Simulation summary

formula & space group & system & method & remark & result \\
\hline
MgScHf & I4mm, no. 107 & - & r2SCAN meta-GGA & - & density of states within about 0.2 eV of the Fermi energy 0.677 states/eV per atom; average Fermi velocity 3.151 10⁵ m/s; G$_H$ 44.11 GPa; Young's modulus (Voigt–Reuss–Hill average) 108.1 GPa; C$_{11}$ 140.3 GPa; C$_{12}$ 12.64 GPa \\
PtNb2Se6 & C2/m & at 3 GPa & r2SCAN+D3(BJ) & - & density of states within about 0.2 eV of the Fermi energy 0.176 states/eV per atom \\
LaMg2Si2 & P-3m1 & - & MS2 & - & density of states within about 0.2 eV of the Fermi energy 0.576 states/eV per atom \\
CoTa & Pm-3m & - & r2SCAN meta-GGA & not the ground state & density of states within about 0.2 eV of the Fermi energy 0.308 states/eV per atom; average Fermi velocity 4.731 10⁵ m/s; spin polarization near E$_F$ 35.84 %; largest atomic spin magnetic moment 1.669 μ_B \\
RbSmO2 & R-3m & - & vdW-DF2 & - & density of states within about 0.2 eV of the Fermi energy 1.209 states/eV per atom; average Fermi velocity 0.417 10⁵ m/s; spin polarization near E$_F$ 100 %; largest atomic spin magnetic moment 4.963 μ_B \\
Ag$_5$Cu$_3$ & I4mm, no. 107 & -3% uniaxial strain along [100] & r2SCAN meta-GGA & - & density of states within about 0.2 eV of the Fermi energy 0.251 states/eV per atom; strain energy 2.967 meV atom⁻¹; tension-positive uniaxial stress -1.886 GPa \\
V$_3$Cr$_2$C$_2$N$_3$ & R3m, no. 160 & - & r2SCAN meta-GGA & doubtful & density of states within about 0.2 eV of the Fermi energy 0.483 states/eV per atom; spin polarization near E$_F$ 9.27 %; largest atomic spin magnetic moment 2.688 μ_B \\
Ru$_5$Rh$_3$ & Im$\bar{3}$m, no. 229 & - & DFT (PBEsol) & - & density of states within about 0.2 eV of the Fermi energy 1.895 states/eV per atom; spin polarization near E$_F$ -5.33 %; largest atomic spin magnetic moment 0.495 μ_B \\
Sc$_2$ZnSb$_4$ & P$\bar{4}$m2, no. 115 & +1.6% biaxial strain in the (001) plane & vdW-DF2 & doubtful: the k-mesh, or the interpolation on it, may be too coarse & density of states within about 0.2 eV of the Fermi energy 0.415 states/eV per atom \\
Hf$_3$Co$_3$GeSi$_2$ & P$\bar{6}$, no. 174 & on the lattice of Ti3Co3GeSi2 & DFT (PBEsol) & - & density of states within about 0.2 eV of the Fermi energy 0.603 states/eV per atom \\
Hf$_4$Nb$_4$Mo & I4/mmm, no. 139 & on the lattice of Ta4Nb4Mo & DFT (PBEsol) & - & density of states within about 0.2 eV of the Fermi energy 1.379 states/eV per atom \\
NbVInC & P$\bar{3}$m1, no. 164 & - & DFT (PBEsol) & - & density of states within about 0.2 eV of the Fermi energy 0.637 states/eV per atom; G$_H$ 102.3 GPa; Young's modulus (Voigt–Reuss–Hill average) 254.1 GPa; C$_{11}$ 293.4 GPa; C$_{12}$ 71.46 GPa; C$_{13}$ 117.6 GPa \\
TiAg & Pm-3m & - & DFT-LDA & - & density of states within about 0.2 eV of the Fermi energy 1.139 states/eV per atom; average Fermi velocity 2.683 10⁵ m/s; spin polarization near E$_F$ 3.25 %; largest atomic spin magnetic moment 0.786 μ_B; E − E(P4/mmm) 90.22 meV atom⁻¹ \\
SmRuGe & P4/nmm, no. 129 & - & HSE06 hybrid DFT & - & density of states within about 0.2 eV of the Fermi energy 0.306 states/eV per atom; spin polarization near E$_F$ 70.11 %; largest atomic spin magnetic moment 5.809 μ_B \\
Ti2W2Cu3 & P3m1 & - & mBEEF & - & density of states within about 0.2 eV of the Fermi energy 0.791 states/eV per atom \\
Re$_2$Ir$_3$Zn & P4/mmm, no. 123 & - & HLE17 & - & density of states within about 0.2 eV of the Fermi energy 0.755 states/eV per atom \\
CaAuSb & P6$_3$mc, no. 186 & +2.4% biaxial strain in the (10-10) plane & HSE06 hybrid DFT & - & density of states within about 0.2 eV of the Fermi energy 0.026 states/eV per atom \\
YRuIn$_5$ & P4/mmm, no. 123 & - & rSCAN & - & density of states within about 0.2 eV of the Fermi energy 0.383 states/eV per atom \\
MnCo$_2$In & Fm$\bar{3}$m, no. 225 & - & optB88-vdW & - & density of states within about 0.2 eV of the Fermi energy 0.862 states/eV per atom; average Fermi velocity 1.942 10⁵ m/s; spin polarization near E$_F$ 30.07 %; G$_H$ 61.48 GPa; Young's modulus (Voigt–Reuss–Hill average) 163.5 GPa; C$_{11}$ 202.7 GPa \\
Zr$_3$AlSe & Cmcm, no. 63 & - & HSEsol & - & density of states within about 0.2 eV of the Fermi energy 0.430 states/eV per atom \\
Ni$_2$PtSi & Pmc2$_1$, no. 26 & on the lattice of Ni2GeSi & DFT-LDA & doubtful: the average over energy may be far from the value at the Fermi level itself, and can even change the other way & density of states within about 0.2 eV of the Fermi energy 0.382 states/eV per atom \\
Zr$_3$CoBi & P2$_1$/m, no. 11 & - & HSE06 hybrid DFT & - & density of states within about 0.2 eV of the Fermi energy 0.570 states/eV per atom \\
RuCu$_3$Ga$_5$ & I$\bar{4}$m2, no. 119 & on the lattice of RuCu3Al5 & DFT (PBEsol) & - & density of states within about 0.2 eV of the Fermi energy 0.461 states/eV per atom \\
Sc$_3$TaCo$_4$ & P4/mmm, no. 123 & -2% biaxial strain in the (001) plane & r2SCAN meta-GGA & - & density of states within about 0.2 eV of the Fermi energy 0.707 states/eV per atom; strain energy 7.956 meV atom⁻¹; average in-plane stress (tensile positive) -4.152 GPa \\